r²SCAN+rVV10 run on clean monoclinic HfO2(-111) slab, surface O atom (bonded to 2 Hf, and to Hf of the adsorbate; level with the adsorbate-free surface's top heavy atom) beside intact adsorbed HfCl4, surface coverage 0.76 nm⁻² (remark: partly dissociated, with a bond stretched by over 18%) finished: shortest O-Hf bond distance = 2.15 Å, maximum O–Hf bond length = 2.21 Å, O(surface)-Hf(adsorbate) bond distance = 1.99 Å